Computed values

Compound, Symmetry, Theory, DOS(EF) (with SOC) [per eV per atom]
Ni2AsTe2, P6_3/mmc, r²SCAN+rVV10, 0.56